We ran LDA on rhombohedral BaBi2Te4 in R-3m and found that its elastic constant C13 is 33.57 GPa, its elastic constant C33 is 59.44 GPa, its elastic constant C44 is 38.44 GPa and its ν_H is 0.273.
We ran PBEsol on trigonal MgPb2SSe2 in P-3m1 and found that its elastic constant C13 is 45.18 GPa, its elastic constant C33 is 91.85 GPa, its elastic constant C44 is 41.64 GPa, its ν_H is 0.283, its polycrystalline P-wave velocity is 3.768 km s⁻¹ and its polycrystalline transverse sound velocity is 2.073 km s⁻¹.
We ran PBEsol on tetragonal Sc2RuIr in P4/mmm and found that its elastic constant C13 is 113.8 GPa, its elastic constant C33 is 284.4 GPa, its elastic constant C44 is 68.81 GPa, its ν_H is 0.307, its polycrystalline P-wave velocity is 5.234 km s⁻¹ and its polycrystalline transverse sound velocity is 2.763 km s⁻¹.
We ran HSE06 on tetragonal TiZn2Ga in P4/mmm and found that its elastic constant C13 is 65.13 GPa, its elastic constant C33 is 188.2 GPa, its elastic constant C44 is 83.03 GPa, its ν_H is 0.224, its polycrystalline P-wave velocity is 5.536 km s⁻¹ and its polycrystalline transverse sound velocity is 3.300 km s⁻¹.
When YTeCl in P4/nmm is calculated with PBEsol, the elastic constant C13 is 41.51 GPa, the elastic constant C33 is 135.2 GPa, the elastic constant C44 is 33.26 GPa, the ν_H is 0.283, the polycrystalline P-wave velocity is 4.518 km s⁻¹ and the polycrystalline transverse sound velocity is 2.484 km s⁻¹.
We ran vdW-DF3-opt1 on TaIr in P4/mmm and found that its elastic constant C13 is 216.2 GPa, its elastic constant C33 is 491.5 GPa, its elastic constant C44 is 145.3 GPa, its ν_H is 0.324, its polycrystalline P-wave velocity is 4.780 km s⁻¹ and its polycrystalline transverse sound velocity is 2.439 km s⁻¹.
We ran HSE06 on tetragonal TaNiCu2 in P4mm and found that its elastic constant C13 is 150.5 GPa, its elastic constant C33 is 178.5 GPa, its elastic constant C44 is 101.7 GPa, its ν_H is 0.382, its polycrystalline P-wave velocity is 4.348 km s⁻¹ and its polycrystalline transverse sound velocity is 1.898 km s⁻¹.
We ran PBEsol on trigonal SrCa2Sb2 in P-3m1 and found that its elastic constant C13 is 24.88 GPa, its elastic constant C33 is 34.06 GPa, its elastic constant C44 is 25.71 GPa, its ν_H is 0.276, its polycrystalline P-wave velocity is 3.773 km s⁻¹ and its polycrystalline transverse sound velocity is 2.099 km s⁻¹.
When La2ScZn in P4mm is calculated with HSE06 (remark: doubtful: it relaxed to a cell whose proportions differ from the given one's by over 8%), the elastic constant C13 is 25.68 GPa, the elastic constant C33 is 52.68 GPa, the elastic constant C44 is 27.78 GPa, the ν_H is 0.216, the polycrystalline P-wave velocity is 3.572 km s⁻¹ and the polycrystalline transverse sound velocity is 2.149 km s⁻¹.
We ran SOGGA on tetragonal CsMgH2F in P4/mmm and found that its elastic constant C13 is 30.16 GPa, its elastic constant C33 is 97.31 GPa, its elastic constant C44 is 45.99 GPa, its ν_H is 0.193, its polycrystalline P-wave velocity is 4.747 km s⁻¹ and its polycrystalline transverse sound velocity is 2.926 km s⁻¹.
We ran HSE06 on hexagonal CsNaS in P-6m2 and found that its elastic constant C13 is 6.37 GPa, its elastic constant C33 is 34.50 GPa, its elastic constant C44 is 7.18 GPa, its ν_H is 0.282, its polycrystalline P-wave velocity is 3.210 km s⁻¹ and its polycrystalline transverse sound velocity is 1.770 km s⁻¹.
We ran PBEsol on tetragonal Zr8Fe3Ge in P422 and found that its elastic constant C13 is 89.17 GPa, its elastic constant C33 is 135.3 GPa, its elastic constant C44 is 18.46 GPa, its largest single-site spin moment (m_max) is 1.163 Bohr magnetons, its ν_H is 0.395 and its polycrystalline P-wave velocity is 4.485 km s⁻¹.
When tetragonal In2GeF4 in I4/mmm is calculated with r²SCAN+rVV10, the elastic constant C13 is 22.37 GPa, the elastic constant C33 is 48.04 GPa, the elastic constant C44 is 19.09 GPa, the ν_H is 0.294, the polycrystalline P-wave velocity is 3.461 km s⁻¹ and the polycrystalline transverse sound velocity is 1.871 km s⁻¹.
When CsRbLiGaH6 in P3m1 is calculated with PBEsol, the elastic constant C13 is 1.17 GPa, the elastic constant C33 is 68.51 GPa, the elastic constant C44 is 9.97 GPa, the ν_H is 0.215, the polycrystalline P-wave velocity is 3.414 km s⁻¹ and the polycrystalline transverse sound velocity is 2.058 km s⁻¹.
When trigonal CsGaPH in P3m1 is calculated with PBEsol, the elastic constant C13 is 20.76 GPa, the elastic constant C33 is 49.37 GPa, the elastic constant C44 is 27.16 GPa, the ν_H is 0.232, the polycrystalline P-wave velocity is 4.053 km s⁻¹ and the polycrystalline transverse sound velocity is 2.393 km s⁻¹.
When hexagonal ScAgGa in P-6m2 is calculated with HSE06, the elastic constant C13 is 47.56 GPa, the elastic constant C33 is 125.0 GPa, the elastic constant C44 is 45.68 GPa, the ν_H is 0.254, the polycrystalline P-wave velocity is 4.918 km s⁻¹ and the polycrystalline transverse sound velocity is 2.823 km s⁻¹.
When AlPSiS in P3m1 is calculated with rVV10, the elastic constant C13 is 13.65 GPa, the elastic constant C33 is 35.82 GPa, the elastic constant C44 is 8.34 GPa and the ν_H is 0.257.
When tetragonal BeMgSi2P4 in I-4 is calculated with PBEsol, the elastic constant C13 is 66.18 GPa, the elastic constant C33 is 129.4 GPa, the elastic constant C44 is 59.49 GPa, the ν_H is 0.273, the polycrystalline P-wave velocity is 7.858 km s⁻¹ and the polycrystalline transverse sound velocity is 4.391 km s⁻¹.
We ran PBEsol on tetragonal V2FePd5 in I4/mmm and found that its elastic constant C13 is 159.3 GPa, its elastic constant C33 is 301.6 GPa, its elastic constant C44 is 112.4 GPa, its largest single-site spin moment (m_max) is 3.250 Bohr magnetons, its ν_H is 0.320 and its polycrystalline P-wave velocity is 5.545 km s⁻¹.
We ran LDA on rhombohedral YIrH6 in R-3m and found that its elastic constant C13 is 53.89 GPa, its elastic constant C33 is 155.4 GPa, its elastic constant C44 is 45.53 GPa, its ν_H is 0.252, its polycrystalline P-wave velocity is 4.718 km s⁻¹ and its polycrystalline transverse sound velocity is 2.717 km s⁻¹.
When K2PbSnAs2 in P3m1 is calculated with PBEsol, the elastic constant C13 is 15.22 GPa, the elastic constant C33 is 34.31 GPa, the elastic constant C44 is 14.66 GPa, the ν_H is 0.250, the polycrystalline P-wave velocity is 3.074 km s⁻¹ and the polycrystalline transverse sound velocity is 1.774 km s⁻¹.
We ran PBEsol on Zn4Se3Te in R3m and found that its elastic constant C13 is 35.65 GPa, its elastic constant C33 is 110.9 GPa, its elastic constant C44 is 23.64 GPa, its ν_H is 0.303, its polycrystalline P-wave velocity is 4.198 km s⁻¹ and its polycrystalline transverse sound velocity is 2.232 km s⁻¹.
When rhombohedral strontium hexafluorogermanate in R-3m is calculated with PBEsol+U, the elastic constant C13 is 38.20 GPa, the elastic constant C33 is 137.4 GPa, the elastic constant C44 is 25.50 GPa, the ν_H is 0.355, the polycrystalline P-wave velocity is 4.407 km s⁻¹ and the polycrystalline transverse sound velocity is 2.091 km s⁻¹.
When hexagonal lutetium monotelluride in P-6m2 is calculated with PBEsol, the elastic constant C13 is 50.18 GPa, the elastic constant C33 is 146.5 GPa, the elastic constant C44 is 65.85 GPa, the ν_H is 0.244, the polycrystalline P-wave velocity is 3.671 km s⁻¹ and the polycrystalline transverse sound velocity is 2.135 km s⁻¹.